Simulation summary

GGA-PBEsol gives the (010) Sc2Se3 surface (space group Fddd, orthorhombic) (5.4 Å thin film) a CBM depth below vacuum of 4.26 eV.

r²SCAN gives LaSi (space group P21/m, monoclinic) a calculated energy band gap of 0.00 eV. When LaSi (Pnma) is measured, the band gap is 0 eV (metallic, no gap).